| crystal | symmetry | theory | magnetization M [μB per atom] |
|---|---|---|---|
| Co₃Ru | P6̄m2, No. 187 | DFT-LDA | 0.9 |